Formula & Symmetry & Method & Formation energy [eV/atom] \\
\hline
Ca2CuNSn & P4/mmm & DFT-PBEsol & -0.50 \\
CsH2I & Pmmn & RPA@r2SCAN & -0.94 \\
lithium cadmium borate & P-1 & DFT-PBEsol & -1.99 \\
C3CaMg & Pmn21 & r2SCAN+D3(BJ)-ATM & -0.13 \\
AgCaSb & F-43m & DFT (r2SCAN) & -0.75 \\
Cd2GaNaSSe3 & Cm & DFT (r2SCAN) & -0.90 \\
Se3SnSr2 & P-3m1 & PET-OMat-S (machine-learned potential) & -1.49 \\
MgPb4SSe4 & R3m & hybrid DFT (HSE06) & -0.60 \\
C6Cs2N6RuZn & Fm-3m & DFT (r2SCAN) & -0.31 \\
MgPb3SnTe5 & R3m & DFT-PBEsol & -0.44 \\
HfPt3S6Se2 & P3m1 & MACE-MPA-0+D3(BJ) (machine-learned potential) & -0.73 \\
LuSeH & P-6m2 & PET-OMat-S (machine-learned potential) & -1.38 \\